PbSnS3 [Pnma], at 600 K | r²SCAN+rVV10 | median free path (heat carriers) 8.6 nm | median speed (heat carriers) 1.7 km/s | median lifetime (heat carriers) 5.0 ps